Computed values

Formula & Space group & Functional & Result \\
\hline
yttrium iron iridium silicide Y$_2$FeIr$_4$Si$_3$ & P-4m2 & r2SCAN & silicon 3p occupation number per atom 2.9; DOS-weighted average of E − E$_F$ over occupied Si 3p states -4.37 eV \\
cerium gadolinium oxide Ce$_8$Gd$_2$O$_{19}$ & P-4m2 & r2SCAN & cerium 5d occupation number per atom 1.3; VBM-referenced center of mass of the occupied Ce 5d partial DOS -2.66 eV; cerium 4f occupation number per atom 0.9; VBM-referenced center of mass of the occupied Ce 4f partial DOS -1.14 eV; gadolinium 5d occupation number per atom 1.2; VBM-referenced center of mass of the occupied Gd 5d partial DOS -2.19 eV \\